r²SCAN predicts that Y3Ag4Ge4 [Immm] has a shear modulus of 52.9 GPa, a Young's modulus of 134 GPa, a Poisson ratio of 0.26, a density of 7.42 g/cm³, a hydrostatic bulk modulus of 94.5 GPa and a universal anisotropy index of 0.17.
HSE predicts that FeMo$_{6}$Se$_{8}$ [P1] has a computed least direct gap of 0.50 eV.
r²SCAN gives CaPb$_{2}$TeO$_{6}$ [P2$_{1}$/c] an electrons per atom (filled shells, Te 5p) of 1.2, a band centre from the valence band top (filled shells, Te 5p) of -5.21 eV, an electrons per atom (filled shells, O 2p) of 5.1 and a band centre from the valence band top (filled shells, O 2p) of -2.33 eV.
r2SCAN+U shifted to the HSE06 gap predicts that RaGdFe$_{2}$O$_{5}$ [P4/mmm] has a refractive index at 589 nm (across c) of 2.36 and a refractive index at 589 nm (along c) of 0.50.